Calculated properties

Q: What does r2SCAN ΔSCF give for the Se_P-V_In complex in InP (charge -2, atom: Se with 3 In at 2.65 Å, part of the defect) (remark: such values missed their lab check, which had only other elements; one k-point can split like atoms by about 0.3 eV)?
A: The Se 3d core-level binding energy shift relative to substitutional Se on the P site in charge state +1 is -1.18 eV, the initial-state contribution to the Se 3d core-level shift relative to substitutional Se on the P site in charge state +1 is -1.19 eV and the final-state relaxation contribution to the Se 3d BE shift (reference: Se on the P sublattice at charge +1) is 0.01 eV.